Computed values

a rearranged form of α-cristobalite SiO2(101) with NH2, after replacing 2.5 NH2 per nm² by F, 1.63 nm² cell; r2SCAN+rVV10 (remark: from a provisional projection; the surface is metastable, as it has a lower form); mean ICOHP of the intact back bonds to O before the modification (surface Si bonded to 1 F of the added atoms): -8.89 eV; mean ICOHP of the intact back bonds to O after the modification (surface Si bonded to 1 F of the added atoms): -9.16 eV
initially adsorbate-free monoclinic WO3(001) after uptake of 0.9 HF per nm², 1.08 nm² surface cell; r2SCAN+rVV10 (remark: from a provisional projection); mean ICOHP of the intact back bonds to O before the modification (surface W bonded to 1 F of the added atoms): -7.78 eV; mean ICOHP of the intact back bonds to O after the modification (surface W bonded to 1 F of the added atoms): -7.68 eV
rearranged form of bare monoclinic ZrO2(001), after replacing 2.8 O per nm² by S, 1.07 nm² surface cell; r2SCAN+rVV10 (remark: from a provisional projection); mean ICOHP of the intact back bonds to O before the modification (surface Zr bonded to 1 S of the added atoms): -4.54 eV; mean ICOHP of the intact back bonds to O after the modification (surface Zr bonded to 1 S of the added atoms): -4.61 eV
initially bare tetragonal SrTiO3(001), TiO2-ended, after adsorbing 2.5 HBr per nm², 1.21 nm² cell; r2SCAN+rVV10 (remark: a rebuilt layer, which a real surface needn't reach; from a provisional projection); mean ICOHP of the intact back bonds to O before the modification (surface Ti bonded to 1 Br of the added atoms): -4.85 eV; mean ICOHP of the intact back bonds to O after the modification (surface Ti bonded to 1 Br of the added atoms): -4.76 eV
hydroxylated α-Al2O3(1-102), with 4.1 terminal OH and 4.1 bridging OH per nm², after adsorbing 6.6 HF per nm², 1.22 nm² surface cell; r2SCAN+rVV10 (remark: a rebuilt layer, which a real surface needn't reach; from a provisional projection; the starting surface has a lower form); mean ICOHP of the intact back bonds to O before the modification (surface Al bonded to 1 F of the added atoms): -4.85 eV; mean ICOHP of the intact back bonds to O after the modification (surface Al bonded to 1 F of the added atoms): -4.61 eV
(111) surface of cubic bixbyite In2O3, initially clean, after substitution of 2 F for each of 5.1 O atoms per nm², 1.78 nm² surface cell; r2SCAN+rVV10 (remark: a rebuilt layer, which a real surface needn't reach; from a provisional projection); mean ICOHP of the intact back bonds to O before the modification (surface In bonded to 2 F of the added atoms): -3.58 eV; mean ICOHP of the intact back bonds to O after the modification (surface In bonded to 2 F of the added atoms): -3.55 eV